Calculated properties

Crystal  Space group  Case  Functional  Result
monoclinic Ca3HfZr2Bi6  C2/m, #12  -  hybrid DFT (HSE06)  D(E) averaged from about 0.4 eV below to about 0.4 eV above EF 0.200 states/eV per atom; enthalpy of mixing ΔH_mix from the R-3m end members CaZrBi2 and CaHfBi2 0.109 meV per atom
chalcopyrite CuTlSe2  -  -  DFT-PBEsol  highest Gamma-point phonon wavenumber of the calculated cell 203.3 cm-1
hexagonal NbCu2Al  P63/mmc, #194  -  DFT (r2SCAN)  D(E) averaged from about 0.2 eV below to about 0.2 eV above EF 0.294 states/eV per atom
tetragonal WPtRh  I4mm, #107  -  WC  D(E) averaged from about 0.2 eV below to about 0.2 eV above EF 0.735 states/eV per atom; ⟨vF⟩ 5.115 10⁵ m/s
orthorhombic PtIr3  Cmmm, #65  -  r2SCAN+D3(BJ)-ATM+SOC  volume 14 Å³/atom
Mn4InAl  Cmmm  -  DFT-PBEsol  formation enthalpy 0.0 eV/atom
orthorhombic ordered Sn0.5Ge0.4Si0.1  Imm2, #44  P = 4 GPa  DFT (r2SCAN)  maximum first-shell bond length around tin 2.724 Å; dilatation ΔV/V -6.106 %
NbReS3Se  P3m1  -  r2SCAN+D3(BJ)  B0 53 GPa